First-principles data

Crystal, System, Theory, Remark, Result
non-crystalline In–Ga–Zn oxide with [In]:[Ga]:[Zn] = 1:3:2, "Zn atom (bonded to 4 O; 2.58 Å from the defect) at an O vacancy holding one H (charge +1; as H on metal; the missing O was bonded to 1 In, 1 Ga and 2 Zn; nearest metals Ga at 1.8 Å, Zn at 1.9 Å, In at 2.4 Å, Zn at 2.6 Å and Ga at 3.6 Å)", HSE06 on r2SCAN geometries, such values missed their lab check; a learned potential made the glass, nuclear quadrupole coupling constant C_Q of ⁶⁷Zn 26.5 MHz
a-InGaZnO4 (cooling rate 3 K/ps), "Zn atom (bonded to 4 O; 3.20 Å from the defect) at an O vacancy holding one H (charge +1; as H on metal; the missing O was bonded to 2 In and 1 Ga; nearest metals Ga at 1.8 Å, In at 2.0 Å, In at 2.4 Å, Zn at 3.2 Å and Zn at 3.3 Å)", DFT-r2SCAN, such values missed their lab check; a learned potential made the glass, nuclear quadrupole coupling constant C_Q of ⁶⁷Zn 23.0 MHz; ηQ 0.62
amorphous indium zinc oxide with an atomic In:Zn ratio of 1:3, "Zn atom (bonded to 4 O; 3.18 Å from the defect) at an O vacancy (charge 0; the missing O was bonded to 2 In and 2 Zn; nearest metals Zn at 1.6 Å, In at 2.0 Å, Zn at 2.2 Å, In at 2.6 Å and Zn at 2.7 Å)", DFT-r2SCAN, such values missed their lab check; a learned potential made the glass; it may ionize in a larger cell, nuclear quadrupole coupling constant C_Q of ⁶⁷Zn 15.8 MHz; ηQ 0.08
non-crystalline In–Ga–Zn oxide with [In]:[Ga]:[Zn] = 1:3:6, "Zn atom (bonded to 4 O; 3.81 Å from the defect) at interstitial H (charge -1; as H on metal; nearest metals Zn at 1.7 Å, In at 1.9 Å, Zn at 2.8 Å, Zn at 2.9 Å and Zn at 3.2 Å)", DFT-r2SCAN, such values missed their lab check; a learned potential made the glass; usually not the lowest form at this charge, nuclear quadrupole coupling constant C_Q of ⁶⁷Zn 19.5 MHz; ηQ 0.36